{"formula": "W diffusion in bulk bcc Mo", "xc": "PBEsol", "remark": "the same calculation in r2SCAN missed its lab check", "Em of the substitutional W–Mo vacancy pair [eV]": 1.50}